First-principles data

| compound | space group | method | result |
|---|---|---|---|
| LaAg3Ga | Cmcm | r²SCAN | unscreened plasma energy of free electrons 3.97 eV; least unscreened plasma energy over polarisations 3.65 eV; lowest plasmon 10.07 eV; plasmonic quality −ε1/ε2 at 633 nm 0.68; sunlight absorbed by an opaque piece 33 %; daylight through a 10 nm film 38 % |
| monoclinic Sb₃O₂S₂ | C2/m | r2SCAN+rVV10 | unscreened plasma energy of free electrons 2.85 eV; least unscreened plasma energy over polarisations 1.77 eV; lowest plasmon 10.31 eV; sunlight absorbed by an opaque piece 67 %; daylight through a 10 nm film 54 %; width of hyperbolic range 0.29 eV |